{"compound": "titanium palladium silicide (TiPdSi2)", "space_group": "Pmmm", "method": "PBEsol", "heat of formation [eV/atom]": -0.6}
{"compound": "O4SiTi", "space_group": "P-3m1", "method": "r2SCAN", "heat of formation [eV/atom]": -3.1}
{"compound": "zinc tin nitride (ZnSnN2)", "space_group": "R3m", "method": "LDA", "heat of formation [eV/atom]": -0.2}
{"compound": "Ge4SSe3", "space_group": "Pmmm", "method": "PBE", "remark": "doubtful: it includes the strain energy of another functional's geometry", "heat of formation [eV/atom]": -0.2}
{"compound": "niobium tin sulfide (NbSnS4)", "space_group": "Cmmm", "method": "SCAN", "remark": "doubtful: it includes the strain energy of another functional's geometry", "heat of formation [eV/atom]": -0.6}
{"compound": "indium phosphide (InP)", "space_group": "P-6m2", "method": "PBE", "heat of formation [eV/atom]": 0.2, "lab value": "InP (sphalerite, F-43m): formation enthalpy -22 kcal/mol (298 K)"}
{"compound": "3R-MoSSe", "space_group": "R3m", "method": "optB88-vdW", "heat of formation [eV/atom]": -0.8}
{"compound": "magnesium hafnium oxide (MgHfO3)", "space_group": "R3c", "method": "PBE", "heat of formation [eV/atom]": -3.2}